{"compound": "EuGaTeO6", "space_group": "P312", "method": "r²SCAN", "Eu spin moment magnitude (with SOC) [μ_B]": 5.94, "net spin magnetic moment including spin–orbit interaction [μB per formula unit]": 5.98}
{"compound": "U2Co3Al", "space_group": "P6_3/mmc", "method": "r²SCAN", "U spin moment magnitude (with SOC) [μ_B]": 1.03, "Co spin moment magnitude (with SOC) [μ_B]": 0.36}
{"compound": "TiWO4", "space_group": "P2/m", "method": "r2SCAN+U", "W spin moment magnitude (with SOC) [μ_B]": 0.84}
{"compound": "MnPa2S6", "space_group": "Pnnm", "method": "r2SCAN+rVV10", "Mn spin moment magnitude (with SOC) [μ_B]": 4.22}